Calculated properties

## Pd2Ni in I4/mmm, no spin
rVV10 results
electronic density of states near the Fermi level (within about 0.4 eV): 2.173 states/eV per atom
energy with respect to the ferromagnetically initialized state: 114.3 meV per Ni atom

## TaNb2Si3Ge3 in C2, #5
DFT (r2SCAN) results
D_calc: 8.066 g cm⁻³
mean nearest-neighbour (NN) spacing: 2.617 Å
lattice parameter along the a axis: 4.883 Å
b-axis lattice constant: 8.456 Å
unit cell dimension c: 6.670 Å
conventional unit cell angle β: 90.00 °

## BaHfNb2O8 in P-3m1, #164
optPBE-vdW results
formation energy from the elements: -3.21 eV/atom

## ferric chloride, free-standing 2D crystal
DFT (LDA) results
remark: not the ground state; doubtful: the gap is so narrow that the bands may be crossed or inverted
computed electronic band gap: 0.07 eV